Calculated properties

1. bare rutile SnO2(110), ordered monolayer of the amine C18H39N (R-NH2 → RNH2*, R = octadecyl), 3.11 molecules per nm², 2 per cell: optB88-vdW on rev-vdW-DF2 geometries (remark: not checked against measurements; sensitive to the slab's thickness) reaction energy per molecule relative to the uncoated surface and gas-phase molecules (negative = favorable) -3.89 eV
2. Si_2O≡Si dangling bond near the Si(001)/HfO₂ interface, 0.4 Å into the Si from interface 1, the upper (001) face of Si against HfO2, total charge 0, reaction: Si-F + H2O → Si-OH + HF: r²SCAN+rVV10 (remark: one path at one site in one model; an end point may not be fully relaxed; more than one step, with one saddle converged; not checked against measurements) saddle-point energy measured from the neutral passivated site and a gas-phase H₂O molecule at infinite separation 0.40 eV
3. reaction HI* → H* + I* on Rh(111) precovered with 1.9 (MeCp) per nm², surface cell area 1.57 nm²: harmonic transition-state theory on rev-vdW-DF2 (remark: this method missed its lab check on clean surfaces' barriers; a bond is so stretched that an adsorbate may be little more than its pieces; includes a transfer of charge that depends on the cell, and is probably overstated; the saddle is mainly another motion than the bond's breaking) log10 of the rate constant of the forward reaction in s⁻¹ at 200 °C 11.8, log10 of the rate constant of the forward reaction in s⁻¹ at 300 °C 11.9, log10 of the rate constant of the forward reaction in s⁻¹ at 400 °C 12.1
4. SiH2Cl adsorbed on Co/Si-terminated CoSi(100) precovered with 1.9 (EtCp) per nm², 1.56 nm² cell: rev-vdW-DF2 shortest Si–Co bond length between adsorbate and surface 2.23 angstrom, nearest-neighbor distance from adsorbate Si to surface Si 2.58 angstrom, shortest H–Co bond length between adsorbate and surface 1.58 angstrom, shortest Cl–Co bond length between adsorbate and surface 2.44 angstrom, longest silicon-hydrogen bond length in the adsorbate 1.82 angstrom, d_Si–Cl of the adsorbed species 2.28 angstrom
5. Mo diffusion along the coincidence interface between Rh (111) and the O-terminated (0001) face of α-quartz SiO₂, 13:4 coincidence cell, rotation angle 13.9°, SiO₂ strained by -1.5% and -1.5%: DFT-r2SCAN (remark: this method missed its lab check; an idealized interface) Em of the Mo–vacancy complex on Rh sites, ∥ [-101] 2.57 eV, Em of the Mo–vacancy complex on Rh sites, ∥ [1-21] 2.57 eV
6. amorphous In-Ga-Zn-O (In:Ga:Zn = 1:4:1), O atom (bonded to 1 In and 2 Ga; 3.55 Å from the defect) at an O vacancy (charge 0; the missing O was bonded to 1 In, 1 Ga and 1 Zn; nearest metals Ga at 1.5 Å, In at 1.8 Å, Zn at 2.5 Å, Ga at 3.3 Å and Ga at 3.5 Å): HSE06 on r²SCAN geometries (remark: such values missed their lab check; a learned potential made the glass) ¹⁷O C_Q 5.27 MHz
7. reaction W((CH3)3CN)2(N(CH3)2)2(g) + 3 SiH2I2(g) → WSi2(s) + 2 CH3C(CH2)CH3(g) + 2 CH3NCH2(g) + SiI2(g) + 2 NH3(g) + 4 HI(g): ωB97M-V with measured sublimation enthalpies and rev-vdW-DF2's formation energy of the solid (remark: this method missed its lab check) ΔrH(298 K) 4.35 eV
8. reaction HfCl₄* + SiH₃* → HfCl₃* + SiH₃Cl* on HfSi(210) with Si termination (axis convention b < c < a): optB88-vdW//rev-vdW-DF2 (remark: the same calculation in rev-vdW-DF2 missed its lab check) Ea relative to separately adsorbed reactants 0.82 eV
9. O₂/β-Si₃N₄(0001) with 6.0 Cl nm⁻² and 6.0 NH nm⁻², 0.67 intact molecules per nm²: r²SCAN+rVV10 deformation energy of the substrate 0.00 eV, adsorbate distortion energy 0.00 eV, interaction energy of the deformed adsorbate and surface -0.10 eV, nonlocal dispersion contribution to the adsorption energy -0.07 eV, zero-point vibrational energy difference upon adsorption 0.01 eV, highest-frequency harmonic mode of the adsorbate 1622 cm⁻¹
10. Fe_5/ML-MoTe₂ (ML = monolayer), lowest-energy geometry found, no chemical reaction with the support: DFT-PBEsol (remark: the same calculation in r2SCAN+rVV10 missed its lab check; an atom lies within the surface; includes the cost of raising sunken adatoms to the surface; rests on an intact structure that is metastable against reacting with the surface) energy to remove one atom from the cluster as an isolated adatom -0.26 eV
11. plasma-free (thermal) ALD of Mo on Mo(110) (pulse order: CpMo(CO)2(π-allyl), HI, H₂), doses: 10 Pa for 2 s then 100 Pa for 10 s then 100 Pa for 10 s, with 5 s purges: a mean-field microkinetic model on rev-vdW-DF2 (worse than guessing on published processes) (remark: this model missed its lab check; the precursor already loosens a ligand as it lands; the model has no sink for the precursor's carbon, so any that stays limits growth; no growth of Mo, with solid MoC favoured; that may be false, as this functional puts deposition too far uphill) net Mo atom uptake per ALD cycle at 100 °C 0.00 atoms/nm²
12. ZnO (P63mc) with Ce on 2.78% of the Zn sites (1.2×10²¹ cm⁻³), periodic array of neutral dopants, at the undoped r2SCAN lattice, site symmetry m, no spin-orbit coupling: TASK on r²SCAN geometries (remark: not checked against measurements; another form is close in energy, and other methods may prefer it) Fermi energy measured from the bottom of the conduction band for rigid filling of the undoped host bands with as many electrons 1.139 eV, DOS at the Fermi level in the rigid-band approximation (undoped host, same electron density) 2e+21 per eV per cm³
13. a-As₂Se₃, one HF molecule: r²SCAN on r²SCAN+rVV10 geometries (remark: not checked against measurements; a learned potential made the glass) median lowest-site insertion energy E_ins (5 cells, free-gas reference, negative = bound) -0.39 eV
14. Ag_1 on Al(100): r²SCAN+rVV10 d_min(adatom–Al) at the saddle point of the lowest-energy hopping path 2.49 angstrom, adatom height at the transition state of the easiest hop, relative to the clean surface's outermost atom 1.85 angstrom, magnitude of the adatom's Hirshfeld spin moment at the transition state of the lowest-barrier hop 0.00 μ_B
15. a-SiO₂ (4.1 OH/nm²), band of the symmetric C-H stretch of CH2 bonded to C and N (2 modes per cell) at the reacting site after the step O-H* + SiMe3(NEt2) → O-SiMe2(NEt2)* + CH4, cell area 1.5 nm²: r²SCAN+rVV10 (remark: such values missed their lab check in r2SCAN+rVV10; one small patch, and a learned potential made the glass; the product may have lower forms) intensity-weighted average harmonic wavenumber 3000 cm⁻¹, anharmonic vibrational frequency in the Morse approximation 2870 cm⁻¹, harmonic wavenumber ν̃ of the deuterated analogue (D instead of H) 2184 cm⁻¹
16. Si(CH3)3(OCH(CH2N(CH3)2)(CH3)) adsorbed on Cu(111): rev-vdW-DF2 ΔE_ZPE,ads 0.03 eV, q_ads (Bader) 0.03 e, ΔΦ (after minus before adsorption) at one adsorbate per 1.41 nm² -0.76 eV, harmonic ν_max of the adsorbate 3027 cm⁻¹
17. hydroxyl-terminated α-Al₂O₃(0001) at a bridging OH coverage of 15.3 nm⁻², O atom (bonded to C and Zr; one of 4 alike) of intact adsorbed Zr(OMe)4, 0.73 nm⁻² coverage: r²SCAN ΔSCF on r²SCAN+rVV10 geometries (remark: not checked against measurements) core-level O 1s binding-energy shift (relative to O bonded to C and Zr in gaseous Zr(OMe)4) -1.98 eV, initial-state part of the O 1s shift (relative to O bonded to C and Zr in gaseous Zr(OMe)4) -1.16 eV, final-state (screening) part of the O 1s shift (relative to O bonded to C and Zr in gaseous Zr(OMe)4) -0.82 eV
18. gas-phase dissociation La(OEt)3 → La(OEt)2 + OEt: PBE0-D3(BJ)//ωB97X-D3(BJ) (remark: not checked against measurements; a structure keeps a stray imaginary mode) dissociation energy at 0 K 4.36 eV
19. wurtzite GaN in P63mc, Mn on Ga's site next to Sn on Ga's site, charge +1, spin 2, about C1 symmetry, nucleus: Sn with 4 N at 2.02 to 2.05 Å, part of the defect, 3.27 Å from the atom with the most spin: r²SCAN on HSE06 geometries integrated spin magnetization in the atom's Voronoi volume 0.010 electrons
20. wurtzite aluminum nitride in #186, Mg(Al)–Mg(Al) center, lowest-energy structure taken separately for each charge: DFT-r2SCAN (remark: not checked against measurements) (0/1−) acceptor level above the valence band 0.24 eV, pressure derivative of the (0/-1) level position above the valence-band maximum 0 meV/GPa, pressure coefficient of EC − ε(0/-1) 42 meV/GPa
21. amorphous In-Ga-Zn-O (In:Ga:Zn = 2:1:3), O atom (bonded to 2 In and 1 Zn at 1.92 to 2.04 Å), no defects, quench #7: r²SCAN with semicore states (remark: such values missed their lab check; a learned potential made the glass) ¹⁷O C_Q 5.27 MHz
22. Mo₃Si (trimolybdenum silicide) in #223, vacancy-assisted lanthanum migration, occupying the Mo lattice site, associated with a missing Mo atom: DFT-r2SCAN QTAIM (Bader) net atomic charge of La at the saddle point 0.77 e, transition-state lanthanum magnetic moment 0 μ_B, relaxation volume at the saddle point 11.7 Å^3, shortest La–Mo separation in the transition-state geometry 2.42 angstrom, shortest La–Si separation in the transition-state geometry 2.83 angstrom
23. amorphous HfO₂ on single-layer WSe₂, O atom (bonded to 3 Hf at 2.14 to 2.23 Å; 5.1 Å from the defect's centre; 2.8 Å into the amorphous HfO2 from the interface) at interstitial H (charge -1; 1.2 Å into the amorphous HfO2 from the interface) in a stack: PBEsol ΔSCF on HSE06+D3(BJ) geometries (remark: atoms' shifts narrowly missed their lab check; one small model of the interface) O 1s binding energy shift with respect to the same atom without the defect -0.22 eV, initial-state contribution to the O 1s core-level shift relative to the same atom without the defect -0.24 eV, final-state (screening) contribution to the O 1s binding energy shift relative to the same atom in the defect-free structure 0.02 eV
24. Pca2_1 Hf₀.₅Zr₀.₅O₂(111) ferroelectric capacitor with Rh(111) electrodes under short-circuit boundary conditions, 6 cation planes thick, ordered alloy, fcc Rh strained to fit the film, abrupt single-domain model, polarization counted from cubic fluorite, with 1/2 H added for each outermost cation at its top interface, at the bottom electrode: LDA on r²SCAN+rVV10 geometries (remark: the same calculation in r2SCAN+rVV10 missed its lab check; includes any change in the interface's bonding) ΔΦB for electrons (P away from electrode − P toward electrode) -0.10 eV
25. hydroxylated monoclinic ZrO₂(001) surface (7.5 bridging OH/nm²), C atom (in C6H16HfN2; bonded to 2 H, N and C; one of 2 alike) of the adsorbed product of the step O-H* + O-Hf(NEtMe)3* → (O)2Hf(NEtMe)2* + HNEtMe (earlier: Hf(NEtMe)4 binds at O-H and loses NEtMe as HNEtMe), 0.93 nm⁻² coverage: HSE06 ΔSCF on r²SCAN+rVV10 geometries (remark: its lab check passed, but had no case like this; the product may have lower forms) binding energy Eb of the carbon 1s level with respect to the vacuum level of the surface without adsorbates (calibrated to one measured line) 290.41 eV
26. single Mo adatom on the Si-terminated C11b MoSi₂(001) surface, ideal bulk truncation, energetically most favorable termination: DFT-PBEsol (remark: the same calculation in r2SCAN missed its lab check on pure metals' adatoms; its lowest form is Mo on Si's site plus Si adatom; this ideal face wouldn't be stable in equilibrium; may not be converged with the cell's size) total activation energy of diffusion (E_form + E_mig), stoichiometric crystal at 300 °C 3.29 eV
27. gaseous W(CO)4(py)⁺, doublet, cation of: tetracarbonyl(pyridine)tungsten: ωB97X-D3(BJ) Hirshfeld spin pop. per CO ligand (max) 0.19, Hirshfeld spin density on the pyridine ligand 0.02
28. V₂AlC (vanadium aluminum carbide) in #194, MAX phase: RPBE unit cell dimension a 2.922 angstrom, c-axis lattice parameter 13.225 angstrom [experiment: a = 2.916, c = 13.13 Å]
29. t-Hf₀.₅Zr₀.₅O₂ (112) slab in vacuum (P42/nmc, 8 cation layers), 1 NH-for-O substitution(s) per 37 Å² surface cell on each side, layer-by-layer Hf/Zr ordering, indices of the 3.6 × 3.6 × 5.2 Å bulk cell: r²SCAN on r²SCAN+rVV10 geometries (remark: not checked against measurements; it may have no barrier to the lower form; sensitive to the arrangement of H; only metastable) absolute electrostatic potential energy difference between the vacuum regions on either side of the slab 0.00 eV
30. Ti2AlN in P63/mmc, V migration by the vacancy mechanism, on Al's site, paired with a vacancy of Al: DFT-r2SCAN net atomic charge of V from Bader analysis, lowest-energy state -0.41 e, local magnetic moment on V in the most stable configuration 1.85 μ_B, relaxation volume in the lowest-energy state 0.1 Å^3, minimum V-Ti distance in the ground state 2.82 angstrom, minimum V-Al distance in the ground state 2.93 angstrom
31. Si₂CN₄ (silicon carbodiimide nitride) in #41, W(Si) defect: DD-RSH-CAM no-phonon line energy for electron trapping by the defect in charge state +1 4.14 eV, Franck–Condon relaxation energy on electron trapping by the +1 charge state 0.84 eV, mean phonon energy Eph for capture of an electron by the +1 charge state 129 meV, lower limit of the Huang-Rhys parameter for electron capture at q = +1 6.5, classical ΔEb for nonradiative electron capture at charge +1 3.23 eV, PL band maximum ħω_max for radiative capture of a CBM electron in charge state +1 3.30 eV
32. amorphous In-Ga-O with In:Ga = 3:1, 13 O atoms (those within 4 Å of the defect) at an O vacancy (charge +2; the missing O was bonded to 2 In and 1 Ga; nearest metals Ga at 2.1 Å, In at 2.5 Å, In at 2.7 Å, In at 3.1 Å and In at 3.2 Å): DFT-r2SCAN (remark: not checked against measurements; a learned potential made the glass; without the cell's charged background, about 0.2 eV higher per unit of positive charge) average initial-state O 1s core-level binding energy shift relative to the same atoms in the defect-free structure 0.07 eV